First-principles data

Crystal  Symmetry  Case  Theory  Remark  Result
Zr2PtPd  Pmn21, #31  -  DFT-PBEsol  -  θD from elastic constants 255.9 K
Cd5ZnS5Se  R3, #146  Br_S defect (site 3 of 3), substitution level 1/10  DFT (LDA)  doubtful: it includes the strain energy of another functional's geometry  substitution energy E_sub 1.0 eV
Zr2Ti2PdAu  I-4m2, #119  -  DFT-HSE06  -  cell volume per atom 19 Å3/atom
Ta4GaGeC2  P-6m2, #187  -  r2SCAN+SOC  doubtful: it includes the strain energy of another functional's geometry  ΔEf -0.6 eV per atom
ZrNb2Si2C5  P3m1  P substituting for Si (site 2 of 2), 1 in 8  SevenNet-l3i5 (machine-learned potential)  -  substitution energy E_sub 0.8 eV
ScNbCo2Sb2  Pmn21, #31  (010) surface, film thickness 8.4 Å  DFT (LDA)  -  calculated direct band gap 0.166 eV
Fe2CoPt  I-4m2, #119  neutral Fe_Pt defect, 36-atom cell, μi = μi(pure element)  r2SCAN+rVV10  doubtful: it includes the strain energy of another functional's geometry  energy of formation 0.8 eV
W2Mo13  P-1, #2  (100) surface, film thickness 10.2 Å  DFT-r2SCAN  -  mean nearest-neighbour (NN) spacing 2.601 Å; vertical distance between the film's topmost and bottommost nuclei 9.529 Å; separation of the closest pair of atoms 2.509 Å